Task: estimate the r²SCAN result for Mo₃GaC (space group Pm3̄m, no. 221).
Answer: heat of formation 0.11 eV/atom

Q: What does r2SCAN+rVV10 give for Ti₄NiBe (space group P4/mmm, no. 123)?
A: The heat of formation is -0.18 eV/atom.